DFT results

MoFe3Si2 (P4/mmm), +1.6% uniaxial strain along [001], other dimensions held by DFT (r2SCAN) -> average nearest-neighbor distance 2.394 Å, minimum first-shell distance around Mo 2.639 Å, longest Mo–neighbour distance in the first coordination sphere 2.715 Å
tetragonal Ca4SSe3 (P4/mmm), constrained to the Sr4SSe3 lattice by DFT (r2SCAN) -> average nearest-neighbor distance 3.052 Å, average Ca-site bond length (6 nearest neighbors) 3.112 Å
ScRhSe (F-43m), on the lattice of ScRhTe by DFT (r2SCAN) -> average nearest-neighbor distance 2.720 Å, average Se-site bond length (4 nearest neighbors) 2.720 Å
Pd3Cu2Ge (Cmmm), -3% uniaxial strain along [010], other dimensions held by DFT (r2SCAN) -> average nearest-neighbor distance 2.559 Å, minimum first-shell distance around Ge 2.541 Å, longest Ge–neighbour distance in the first coordination sphere 2.826 Å
rhombohedral SrMgCu2 (R3m), constrained to the SrMgZn2 lattice by DFT (r2SCAN) -> average nearest-neighbor distance 2.778 Å, average Cu-site bond length (6 nearest neighbors) 2.659 Å
Sc3GaN4 (Cmmm), on the lattice of Sc3InN4 by DFT (r2SCAN) -> average nearest-neighbor distance 2.245 Å, average Ga-site bond length (6 nearest neighbors) 2.257 Å
tetragonal Y3LiAl2 (P4/mmm), constrained to the Sc3LiAl2 lattice by DFT (r2SCAN) -> average nearest-neighbor distance 2.948 Å, mean first-shell distance ⟨R⟩ for the Y site 3.087 Å
trigonal Pd2Ga3 (P-3m1), constrained to the Pd2Al3 lattice by DFT (r2SCAN) -> average nearest-neighbor distance 2.518 Å, mean first-shell distance ⟨R⟩ for the Ga site 2.750 Å
rhombohedral CdHg6Te7 (R3m), constrained to the MgHg6Te7 lattice by DFT (r2SCAN) -> average nearest-neighbor distance 2.838 Å, average Cd-site bond length (4 nearest neighbors) 2.835 Å
monoclinic K2CdSnS4 (C2), ε = +1.6% along [010], all other strain components zero by DFT (r2SCAN) -> average nearest-neighbor distance 2.616 Å, minimum first-shell distance around K 3.054 Å, longest K–neighbour distance in the first coordination sphere 3.579 Å
Rb2AuI (P4/mmm), on the lattice of Rb2AuBr by hybrid DFT (HSE06) -> average nearest-neighbor distance 3.608 Å, average I-site bond length (8 nearest neighbors) 3.668 Å
orthorhombic CsO (cesium peroxide) (Cmce), ε = +2.25% along [010], all other strain components zero by DFT (r2SCAN) -> average nearest-neighbor distance 2.236 Å, minimum first-shell distance around O 1.496 Å, longest O–neighbour distance in the first coordination sphere 1.496 Å
monoclinic Al4O4I3Br (Cm), constrained to the Sc4O4I3Br lattice by r²SCAN+D3(BJ) -> average nearest-neighbor distance 2.090 Å, average Al-site bond length (4 nearest neighbors) 2.002 Å
tetragonal Sr2MnSnO6 (I4/m), constrained to the Sr2TiSnO6 lattice by DFT (r2SCAN) -> average nearest-neighbor distance 2.086 Å, average Mn-site bond length (6 nearest neighbors) 1.934 Å
orthorhombic NiCu2 (Cmcm), constrained to the TiCu2 lattice by DFT (r2SCAN) -> average nearest-neighbor distance 2.569 Å, average Ni-site bond length (12 nearest neighbors) 2.636 Å
ScSnO2 (R-3m), on the lattice of InSnO2 by DFT (r2SCAN) -> average nearest-neighbor distance 2.208 Å, average Sc-site bond length (6 nearest neighbors) 2.161 Å
rhombohedral V2C (divanadium carbide) (R-3m), constrained to the Mo2C lattice by DFT (r2SCAN) -> average nearest-neighbor distance 2.045 Å, average V-site bond length (3 nearest neighbors) 2.045 Å
rhombohedral HfSi5C6 (R3), +3% biaxial strain parallel to (0001), zero out-of-plane strain by DFT (r2SCAN) -> average nearest-neighbor distance 1.931 Å, minimum first-shell distance around Si 1.888 Å, longest Si–neighbour distance in the first coordination sphere 2.058 Å
tetragonal Li2LaAlO4 (I-42m), +2.4% biaxial strain parallel to (110), zero out-of-plane strain by DFT (r2SCAN) -> average nearest-neighbor distance 1.925 Å, minimum first-shell distance around La 2.438 Å, longest La–neighbour distance in the first coordination sphere 2.864 Å
orthorhombic Mg3RhGa2 (Immm), ε = +2% along [100], all other strain components zero by DFT (r2SCAN) -> average nearest-neighbor distance 2.664 Å, minimum first-shell distance around Rh 2.535 Å, longest Rh–neighbour distance in the first coordination sphere 2.747 Å
TiCd2Sn (P4/mmm), on the lattice of TiAu2Sn by DFT (r2SCAN) -> average nearest-neighbor distance 2.933 Å, average Cd-site bond length (12 nearest neighbors) 2.955 Å
tetragonal CaAlLaAg (P4mm), constrained to the CaMgLaAg lattice by DFT (r2SCAN) -> average nearest-neighbor distance 3.298 Å, average Al-site bond length (14 nearest neighbors) 3.564 Å
tetragonal Li2LaGaO4 (I-42m), constrained to the Li2LaAlO4 lattice by DFT (r2SCAN) -> average nearest-neighbor distance 1.944 Å, average Ga-site bond length (4 nearest neighbors) 1.846 Å
orthorhombic AgLaY (Cmcm), constrained to the MgLaY lattice by DFT (r2SCAN) -> average nearest-neighbor distance 3.186 Å, average Ag-site bond length (12 nearest neighbors) 3.486 Å
tetragonal LiGaS2 (lithium thiogallate) (I-42d), constrained to the LiAlS2 lattice by DFT (r2SCAN) -> average nearest-neighbor distance 2.314 Å, average Ga-site bond length (4 nearest neighbors) 2.279 Å
trigonal SrZrSO6 (P312), under +3.6% shear between [11-20] and [0001] by DFT (r2SCAN) -> average nearest-neighbor distance 1.817 Å, minimum first-shell distance around Zr 2.085 Å, longest Zr–neighbour distance in the first coordination sphere 2.091 Å
tetragonal RuCd2 (P4/mmm), constrained to the RuIn2 lattice by DFT (r2SCAN) -> average nearest-neighbor distance 2.739 Å, average Cd-site bond length (10 nearest neighbors) 2.993 Å
monoclinic CaOBr (C2/m) by DFT (r2SCAN) -> average nearest-neighbor distance 2.249 Å, cell length a 6.653 Å, b 4.143 Å, average Br-site bond length (10 nearest neighbors) 3.470 Å
trigonal Cd2Pb2STe3 (P3m1), constrained to the Cd2Hg2STe3 lattice by DFT (r2SCAN) -> average nearest-neighbor distance 2.727 Å, average Pb-site bond length (4 nearest neighbors) 2.876 Å
tetragonal Rb2PdH2 (I4/mmm), constrained to the Cs2PdH2 lattice by hybrid DFT (HSE06) -> average nearest-neighbor distance 2.309 Å, average Rb-site bond length (5 nearest neighbors) 3.221 Å
monoclinic MgV2O6 (magnesium metavanadate) (C2/m), -2.4% biaxial strain parallel to (010), zero out-of-plane strain by hybrid DFT (HSE06) -> average nearest-neighbor distance 1.715 Å, minimum first-shell distance around V 1.608 Å, longest V–neighbour distance in the first coordination sphere 2.000 Å
hexagonal LaRh2Zn3 (P6/mmm), ε = +2% along [1-100], all other strain components zero by DFT (r2SCAN) -> average nearest-neighbor distance 2.682 Å, minimum first-shell distance around Rh 2.589 Å, longest Rh–neighbour distance in the first coordination sphere 2.590 Å